DFT results

1. Ag2ZnSiS2TeSe (P1): mBJ electron band mass 0.24 m_e
2. Mg2Zn2S3Te (Amm2): MS-PBEl electron band mass 0.22 m_e
3. Ga2AlBN4 (P-42m): SOGGA electron band mass 0.29 m_e
4. Na2AlI3 (Immm): TASK (remark: doubtful) electron band mass 0.30 m_e
5. ZnTiIrGa (F-43m): TM electron band mass 1.69 m_e
6. potassium tellurite (Cc): PBEsol electron band mass 1.45 m_e
7. Ba2TiPbO6 (Fm-3m): PBEsol electron band mass 0.38 m_e
8. TlMgAlCl6 (P312): HSE06 electron band mass 1.08 m_e
9. HgIn2Se2 (R-3m): mBEEF electron band mass 0.21 m_e
10. KNaSb2O4 (C2): PBEsol+D3(BJ) electron band mass 0.81 m_e
11. BaLa2ZrO6 (R3): WC electron band mass 0.58 m_e
12. Na2LaBiTe4 (P2/m): LDA electron band mass 0.23 m_e
13. Ga2Al5As5P2 (R3m): PBEsol electron band mass 0.20 m_e
14. Mg4NbPN6 (Cm): HSE06 (remark: doubtful) electron band mass 0.94 m_e
15. Cs2SrCaI2Br4 (I4/mmm): M06-SX electron band mass 0.33 m_e
16. Bi2CrAlO6 (R3): TM electron band mass 0.44 m_e
17. K5AuO2Te (P4/mmm): mBJ electron band mass 1.13 m_e
18. Na3AgI3Br (Pm-3m): OFR2 electron band mass 0.24 m_e
19. CsRbK2BeAs2 (R3m): r2SCAN electron band mass 0.29 m_e
20. La2YScO6 (P-6m2): PBEsol electron band mass 0.53 m_e
21. YScSbAsO8 (I-4m2): PBEsol electron band mass 0.51 m_e
22. Zn4SnGeO8 (F-43m): r²SCAN+rVV10 electron band mass 0.24 m_e
23. MgAgAsO4 (Cmcm): LDA electron band mass 0.32 m_e
24. Sc2YAlN4 (P3m1): TASK electron band mass 0.41 m_e